Ga3AlO6 (Pna21) by r²SCAN+rVV10 => hole density-of-states effective mass 9.11 mₑ, minimum energy separation to the next conduction band for states near the CBM 2.11 eV, maximum directional electron effective mass 0.32 mₑ, interband spacing to the next-higher band at the electron band edge 2.36 eV, hole effective mass in the lightest direction 1.95 mₑ, mh* along the heaviest direction 19.41 mₑ